Calculated properties

We ran PBEsol on HSE06 geometries on Cl on C's site in 3C-SiC (F-43m) (3C polytype, charge +2, spin 1/2, about Td symmetry, nucleus: Si with 4 C at 1.87 to 1.90 Å, 3.13 Å from the atom with the most spin, mean of 12 alike) (remark: the cell is far too small for this state; the isotropic part lacks core polarization) and found that its ²⁹Si isotropic hf coupling (Axx + Ayy + Azz)/3 is -1.02 MHz and its anisotropic HF interaction constant b for ²⁹Si (defined by A∥ = a + 2b) is -0.67 MHz.
When an Au interstitial (Au_i) in beta-silicon nitride (charge -2, spin 1/2, about Cs symmetry, nucleus: Si with 5 N at 1.73 to 2.05 Å, 3.58 Å from the atom with the most spin) is calculated with r2SCAN on HSE06 geometries (remark: this charge is never the stable one; the isotropic part lacks core polarization), the ²⁹Si isotropic hf coupling (Axx + Ayy + Azz)/3 is -15.7 MHz and the anisotropic HF interaction constant b for ²⁹Si (defined by A∥ = a + 2b) is -2.52 MHz.
When a Cr substitutional (CrSi) in diamond cubic silicon (charge 0, spin 1, about Td symmetry, nucleus: Si with 4 Si at 2.35 to 2.36 Å, 5.95 Å from the atom with the most spin, mean of 12 alike) is calculated with r2SCAN on HSE06 geometries (remark: may be spin-contaminated; the isotropic part lacks core polarization), the ²⁹Si isotropic hf coupling (Axx + Ayy + Azz)/3 is 4.34 MHz and the anisotropic HF interaction constant b for ²⁹Si (defined by A∥ = a + 2b) is 0.84 MHz.